DFT results

r2SCAN meta-GGA run on glassy InGaZnO₄, O atom (bonded to 1 In and 3 Zn; 3.17 Å from the defect) at interstitial H (charge -1; as H on metal; nearest metals Zn at 1.7 Å, Zn at 1.7 Å, Ga at 2.8 Å, Zn at 3.4 Å and Ga at 3.5 Å) (remark: not checked against measurements; a learned potential made the glass; usually not the lowest form at this charge; includes a lasting rearrangement of the glass; without the cell's charged background, about 0.2 eV higher per unit of positive charge; with the core hole its sign may differ) finished: initial-state O 1s binding-energy shift (relative to its element's mean in the defect-free film) = -0.29 eV, initial-state O 1s binding-energy shift (relative to the same atom without the defect) = 0.20 eV
r2SCAN meta-GGA run on amorphous In-Ga-Zn oxide (In:Ga:Zn = 3:1:2), O atom (bonded to 3 In and 1 Zn; 3.06 Å from the defect) at an O vacancy holding one H (charge -1; as H on metal; the missing O was bonded to 2 In and 1 Ga; nearest metals In at 2.0 Å, In at 2.3 Å, Ga at 2.4 Å, Ga at 3.0 Å and Zn at 3.5 Å) (remark: not checked against measurements; a learned potential made the glass; metals trap two of the electrons, and in HSE06 such forms are almost never as stable as charge +1; without the cell's charged background, about 0.2 eV higher per unit of positive charge; with the core hole its sign may differ) finished: initial-state O 1s binding-energy shift (relative to its element's mean in the defect-free film) = 0.39 eV, initial-state O 1s binding-energy shift (relative to the same atom without the defect) = 0.10 eV
r2SCAN meta-GGA run on amorphous In-Zn oxide (In:Zn = 1:3), O atom (bonded to 1 In and 3 Zn; 3.01 Å from the defect) at an O vacancy (charge 0; the missing O was bonded to 2 In and 2 Zn; nearest metals In at 1.7 Å, Zn at 2.3 Å, In at 2.5 Å, Zn at 2.6 Å and Zn at 3.1 Å) (remark: not checked against measurements; a learned potential made the glass; it may ionize in a larger cell; includes a lasting rearrangement of the glass; with the core hole its sign may differ) finished: initial-state O 1s binding-energy shift (relative to its element's mean in the defect-free film) = -0.47 eV, initial-state O 1s binding-energy shift (relative to the same atom without the defect) = -0.27 eV
r2SCAN meta-GGA run on amorphous In-Ga-Zn oxide (In:Ga:Zn = 1:1:2), O atom (bonded to 2 In and 2 Zn; 3.76 Å from the defect) at interstitial H (charge +1; as a hydroxyl; nearest metals Ga at 2.4 Å, Zn at 2.5 Å, Zn at 2.6 Å, Zn at 2.8 Å and Ga at 2.9 Å) (remark: not checked against measurements; a learned potential made the glass; without the cell's charged background, about 0.2 eV higher per unit of positive charge; with the core hole its sign may differ) finished: initial-state O 1s binding-energy shift (relative to its element's mean in the defect-free film) = -0.06 eV, initial-state O 1s binding-energy shift (relative to the same atom without the defect) = 0.03 eV
r2SCAN meta-GGA run on glassy Ga₂O₃, O atom (bonded to 3 Ga; to 4 Ga without the defect; 3.52 Å from the defect) at interstitial H (charge -1; as a hydroxyl; nearest metals Ga at 2.0 Å, Ga at 2.5 Å, Ga at 2.5 Å, Ga at 3.1 Å and Ga at 3.7 Å) (remark: not checked against measurements; a learned potential made the glass; metals trap two of the electrons, and in HSE06 such forms are almost never as stable as charge +1; without the cell's charged background, about 0.2 eV higher per unit of positive charge; with the core hole its sign may differ) finished: initial-state O 1s binding-energy shift (relative to its element's mean in the defect-free film) = -0.55 eV, initial-state O 1s binding-energy shift (relative to the same atom without the defect) = -0.13 eV
r2SCAN meta-GGA run on amorphous Ga-Zn oxide (Ga:Zn = 5:1), O atom (bonded to 3 Ga; 3.03 Å from the defect) at an O vacancy (charge +2; the missing O was bonded to 4 Ga; nearest metals Ga at 1.9 Å, Ga at 2.1 Å, Ga at 2.2 Å, Ga at 2.4 Å and Ga at 3.6 Å) (remark: not checked against measurements; a learned potential made the glass; without the cell's charged background, about 0.2 eV higher per unit of positive charge; with the core hole its sign may differ) finished: initial-state O 1s binding-energy shift (relative to its element's mean in the defect-free film) = 0.85 eV, initial-state O 1s binding-energy shift (relative to the same atom without the defect) = 0.38 eV
r2SCAN meta-GGA run on non-crystalline In–Ga–Zn oxide with [In]:[Ga]:[Zn] = 4:1:1, O atom (bonded to 4 In; to 3 In and 1 Zn without the defect; 2.35 Å from the defect) at an O vacancy holding one H (charge -1; as H on metal; the missing O was bonded to 3 In and 1 Zn; nearest metals Ga at 1.7 Å, In at 1.7 Å, In at 2.5 Å, In at 2.9 Å and Zn at 3.2 Å) (remark: not checked against measurements; a learned potential made the glass; metals trap two of the electrons, and in HSE06 such forms are almost never as stable as charge +1; without the cell's charged background, about 0.2 eV higher per unit of positive charge; with the core hole its sign may differ) finished: initial-state O 1s binding-energy shift (relative to its element's mean in the defect-free film) = -0.14 eV, initial-state O 1s binding-energy shift (relative to the same atom without the defect) = -0.21 eV
r2SCAN meta-GGA run on non-crystalline In–Ga–Zn oxide with [In]:[Ga]:[Zn] = 5:1:6, O atom (bonded to 1 In and 3 Zn; 2.56 Å from the defect) at interstitial H (charge -1; as H on metal; nearest metals In at 1.9 Å, Zn at 1.9 Å, Zn at 3.0 Å, In at 3.1 Å and In at 3.3 Å) (remark: not checked against measurements; a learned potential made the glass; usually not the lowest form at this charge; without the cell's charged background, about 0.2 eV higher per unit of positive charge; with the core hole its sign may differ) finished: initial-state O 1s binding-energy shift (relative to its element's mean in the defect-free film) = -0.23 eV, initial-state O 1s binding-energy shift (relative to the same atom without the defect) = -0.21 eV
r2SCAN meta-GGA run on amorphous Ga-Zn mixed oxide with a molar Ga-to-Zn ratio of 2:1, O atom (bonded to 2 Ga and 1 Zn; 3.16 Å from the defect) at an O vacancy holding two H (charge +2; as one H on metal and a hydroxyl; the missing O was bonded to 3 Ga; nearest metals Ga at 1.6 Å, Ga at 2.0 Å, Ga at 2.7 Å, Ga at 3.4 Å and Ga at 3.4 Å) (remark: not checked against measurements; a learned potential made the glass; includes a lasting rearrangement of the glass; without the cell's charged background, about 0.2 eV higher per unit of positive charge; with the core hole its sign may differ) finished: initial-state O 1s binding-energy shift (relative to its element's mean in the defect-free film) = -0.16 eV, initial-state O 1s binding-energy shift (relative to the same atom without the defect) = -0.33 eV
r2SCAN meta-GGA run on non-crystalline In–Ga–Zn oxide with [In]:[Ga]:[Zn] = 10:1:1, O atom (bonded to 3 In; 3.39 Å from the defect) at an O vacancy (charge +2; the missing O was bonded to 4 In; nearest metals In at 2.1 Å, In at 2.4 Å, In at 2.6 Å, In at 2.6 Å and Zn at 3.4 Å) (remark: not checked against measurements; a learned potential made the glass; without the cell's charged background, about 0.2 eV higher per unit of positive charge; with the core hole its sign may differ) finished: initial-state O 1s binding-energy shift (relative to its element's mean in the defect-free film) = 0.22 eV, initial-state O 1s binding-energy shift (relative to the same atom without the defect) = 0.22 eV
r2SCAN meta-GGA run on amorphous In-Ga mixed oxide with a molar In-to-Ga ratio of 1:5, O atom (bonded to 3 Ga; 3.27 Å from the defect) at an O vacancy (charge 0; the missing O was bonded to 3 Ga; nearest metals Ga at 1.5 Å, Ga at 1.6 Å, Ga at 2.3 Å, In at 3.1 Å and Ga at 3.4 Å) (remark: not checked against measurements; a learned potential made the glass; with the core hole its sign may differ) finished: initial-state O 1s binding-energy shift (relative to its element's mean in the defect-free film) = 0.16 eV, initial-state O 1s binding-energy shift (relative to the same atom without the defect) = -0.20 eV
r2SCAN meta-GGA run on non-crystalline In–Ga–Zn oxide with [In]:[Ga]:[Zn] = 2:1:2, O atom (bonded to 1 In, 1 Ga and 2 Zn; 3.93 Å from the defect) at an O vacancy holding one H (charge -1; as H on metal; the missing O was bonded to 3 In and 1 Ga; nearest metals Ga at 1.6 Å, In at 2.2 Å, In at 2.4 Å, In at 2.5 Å and Ga at 3.4 Å) (remark: not checked against measurements; a learned potential made the glass; it may ionize in a larger cell; metals trap two of the electrons, and in HSE06 such forms are almost never as stable as charge +1; includes a lasting rearrangement of the glass; without the cell's charged background, about 0.2 eV higher per unit of positive charge; with the core hole its sign may differ) finished: initial-state O 1s binding-energy shift (relative to its element's mean in the defect-free film) = 0.00 eV, initial-state O 1s binding-energy shift (relative to the same atom without the defect) = -0.13 eV
r2SCAN meta-GGA run on amorphous In-Zn mixed oxide with a molar In-to-Zn ratio of 1:1, O atom (bonded to 4 Zn; 3.82 Å from the defect) at interstitial H (charge +1; as a hydroxyl; nearest metals Zn at 2.2 Å, Zn at 2.3 Å, In at 2.4 Å, Zn at 2.8 Å and In at 2.9 Å) (remark: not checked against measurements; a learned potential made the glass; without the cell's charged background, about 0.2 eV higher per unit of positive charge; with the core hole its sign may differ) finished: initial-state O 1s binding-energy shift (relative to its element's mean in the defect-free film) = 0.03 eV, initial-state O 1s binding-energy shift (relative to the same atom without the defect) = 0.27 eV
r2SCAN meta-GGA run on non-crystalline In–Ga–Zn oxide with [In]:[Ga]:[Zn] = 5:1:3, O atom (bonded to 3 In and 1 Zn; 2.50 Å from the defect) at an O vacancy holding two H (charge 0; as two H on metals; the missing O was bonded to 3 In and 1 Ga; nearest metals Ga at 1.9 Å, In at 2.3 Å, In at 2.3 Å, In at 2.4 Å and In at 3.5 Å) (remark: not checked against measurements; a learned potential made the glass; with the core hole its sign may differ) finished: initial-state O 1s binding-energy shift (relative to its element's mean in the defect-free film) = -0.08 eV, initial-state O 1s binding-energy shift (relative to the same atom without the defect) = 0.11 eV
r2SCAN meta-GGA run on amorphous In-Ga mixed oxide with a molar In-to-Ga ratio of 1:1, O atom (bonded to 3 In and 1 Ga; 3.01 Å from the defect) at an O vacancy holding two H (charge 0; as two H on metals; the missing O was bonded to 1 In and 2 Ga; nearest metals Ga at 1.9 Å, Ga at 2.0 Å, In at 2.2 Å, In at 3.5 Å and Ga at 3.7 Å) (remark: not checked against measurements; a learned potential made the glass; with the core hole its sign may differ) finished: initial-state O 1s binding-energy shift (relative to its element's mean in the defect-free film) = 0.20 eV, initial-state O 1s binding-energy shift (relative to the same atom without the defect) = 0.01 eV
r2SCAN meta-GGA run on non-crystalline In–Ga–Zn oxide with [In]:[Ga]:[Zn] = 1:1:4, O atom (bonded to 1 In and 3 Zn; 3.99 Å from the defect) at interstitial H (charge -1; as H on metal; nearest metals Zn at 1.7 Å, In at 1.9 Å, Zn at 2.5 Å, In at 2.9 Å and Zn at 3.2 Å) (remark: not checked against measurements; a learned potential made the glass; usually not the lowest form at this charge; without the cell's charged background, about 0.2 eV higher per unit of positive charge; with the core hole its sign may differ) finished: initial-state O 1s binding-energy shift (relative to its element's mean in the defect-free film) = -0.36 eV, initial-state O 1s binding-energy shift (relative to the same atom without the defect) = -0.23 eV
r2SCAN meta-GGA run on non-crystalline In–Ga–Zn oxide with [In]:[Ga]:[Zn] = 1:3:2, O atom (bonded to 3 Ga; 2.71 Å from the defect) at an O vacancy holding one H (charge -1; as H on metal; the missing O was bonded to 2 Ga and 1 Zn; nearest metals Zn at 1.2 Å, Ga at 1.8 Å, Ga at 2.2 Å, Zn at 3.1 Å and Zn at 3.6 Å) (remark: not checked against measurements; a learned potential made the glass; metals trap two of the electrons, and in HSE06 such forms are almost never as stable as charge +1; includes a lasting rearrangement of the glass; without the cell's charged background, about 0.2 eV higher per unit of positive charge; with the core hole its sign may differ) finished: initial-state O 1s binding-energy shift (relative to its element's mean in the defect-free film) = 0.18 eV, initial-state O 1s binding-energy shift (relative to the same atom without the defect) = -0.15 eV
r2SCAN meta-GGA run on glassy In₂O₃, O atom (neighbours In at 2.10 Å (which has 4 O), In at 2.12 Å (5 O), In at 2.21 Å (5 O); 2.67 Å from the defect) at an O vacancy holding one H (charge +1; as H on metal; the missing O was bonded to 3 In; nearest metals In at 2.2 Å, In at 2.2 Å, In at 2.3 Å, In at 3.8 Å and In at 3.8 Å) (remark: not checked against measurements; a learned potential made the glass; without the cell's charged background, about 0.2 eV higher per unit of positive charge; with the core hole its sign may differ) finished: initial-state O 1s binding-energy shift (relative to its element's mean in the defect-free film) = 0.17 eV, initial-state O 1s binding-energy shift (relative to the same atom without the defect) = 0.38 eV
r2SCAN meta-GGA run on non-crystalline In–Ga–Zn oxide with [In]:[Ga]:[Zn] = 2:1:1, O atom (bonded to 3 In and 1 Zn; 3.39 Å from the defect) at interstitial H (charge +1; as a hydroxyl; nearest metals Ga at 2.3 Å, Zn at 2.5 Å, In at 2.7 Å, Ga at 2.7 Å and Zn at 2.8 Å) (remark: not checked against measurements; a learned potential made the glass; without the cell's charged background, about 0.2 eV higher per unit of positive charge; with the core hole its sign may differ) finished: initial-state O 1s binding-energy shift (relative to its element's mean in the defect-free film) = -0.33 eV, initial-state O 1s binding-energy shift (relative to the same atom without the defect) = 0.09 eV
r2SCAN meta-GGA run on non-crystalline In–Ga–Zn oxide with [In]:[Ga]:[Zn] = 3:1:1, O atom (bonded to 3 In and 1 Zn; 3.04 Å from the defect) at interstitial H (charge -1; as a hydroxyl; nearest metals In at 2.7 Å, In at 2.8 Å, In at 2.9 Å, In at 3.0 Å and Zn at 3.1 Å) (remark: not checked against measurements; a learned potential made the glass; metals trap two of the electrons, and in HSE06 such forms are almost never as stable as charge +1; includes a lasting rearrangement of the glass; without the cell's charged background, about 0.2 eV higher per unit of positive charge; with the core hole its sign may differ) finished: initial-state O 1s binding-energy shift (relative to its element's mean in the defect-free film) = -0.09 eV, initial-state O 1s binding-energy shift (relative to the same atom without the defect) = -0.06 eV
r2SCAN meta-GGA run on amorphous In-Ga-Zn oxide (In:Ga:Zn = 4:2:3), O atom (bonded to 2 In and 1 Ga; 3.68 Å from the defect) at an O vacancy holding one H (charge -1; as H on metal; the missing O was bonded to 1 In, 1 Ga and 2 Zn; nearest metals Ga at 1.7 Å, Zn at 2.1 Å, In at 2.5 Å, Zn at 2.9 Å and Zn at 3.5 Å) (remark: not checked against measurements; a learned potential made the glass; it may ionize in a larger cell; metals trap two of the electrons, and in HSE06 such forms are almost never as stable as charge +1; without the cell's charged background, about 0.2 eV higher per unit of positive charge; with the core hole its sign may differ) finished: initial-state O 1s binding-energy shift (relative to its element's mean in the defect-free film) = -0.36 eV, initial-state O 1s binding-energy shift (relative to the same atom without the defect) = -0.16 eV
r2SCAN meta-GGA run on non-crystalline In–Ga–Zn oxide with [In]:[Ga]:[Zn] = 1:2:1, O atom (bonded to 1 In and 2 Ga; 2.95 Å from the defect) at an O vacancy holding one H (charge -1; as H on metal; the missing O was bonded to 3 In and 1 Ga; nearest metals Ga at 2.3 Å, In at 2.3 Å, In at 2.4 Å, In at 2.5 Å and Zn at 3.1 Å) (remark: not checked against measurements; a learned potential made the glass; it may ionize in a larger cell; metals trap two of the electrons, and in HSE06 such forms are almost never as stable as charge +1; includes a lasting rearrangement of the glass; without the cell's charged background, about 0.2 eV higher per unit of positive charge; with the core hole its sign may differ) finished: initial-state O 1s binding-energy shift (relative to its element's mean in the defect-free film) = 0.20 eV, initial-state O 1s binding-energy shift (relative to the same atom without the defect) = -0.18 eV
r2SCAN meta-GGA run on amorphous In-Zn mixed oxide with a molar In-to-Zn ratio of 2:1, O atom (bonded to 3 In and 1 Zn; to 2 In and 2 Zn without the defect; 2.52 Å from the defect) at an O vacancy holding one H (charge -1; as H on metal; the missing O was bonded to 3 In and 1 Zn; nearest metals In at 1.8 Å, In at 2.0 Å, Zn at 2.1 Å, In at 3.2 Å and In at 3.4 Å) (remark: not checked against measurements; a learned potential made the glass; it may ionize in a larger cell; metals trap two of the electrons, and in HSE06 such forms are almost never as stable as charge +1; includes a lasting rearrangement of the glass; without the cell's charged background, about 0.2 eV higher per unit of positive charge; with the core hole its sign may differ) finished: initial-state O 1s binding-energy shift (relative to its element's mean in the defect-free film) = -0.08 eV, initial-state O 1s binding-energy shift (relative to the same atom without the defect) = 0.10 eV
r2SCAN meta-GGA run on amorphous Ga-Zn mixed oxide with a molar Ga-to-Zn ratio of 1:5, O atom (bonded to 4 Zn; 3.15 Å from the defect) at an O vacancy holding one H (charge -1; as H on metal; the missing O was bonded to 1 Ga and 2 Zn; nearest metals Zn at 1.8 Å, Zn at 2.1 Å, Zn at 2.7 Å, Zn at 2.7 Å and Ga at 2.9 Å) (remark: not checked against measurements; a learned potential made the glass; metals trap two of the electrons, and in HSE06 such forms are almost never as stable as charge +1; without the cell's charged background, about 0.2 eV higher per unit of positive charge; with the core hole its sign may differ) finished: initial-state O 1s binding-energy shift (relative to its element's mean in the defect-free film) = -0.16 eV, initial-state O 1s binding-energy shift (relative to the same atom without the defect) = 0.09 eV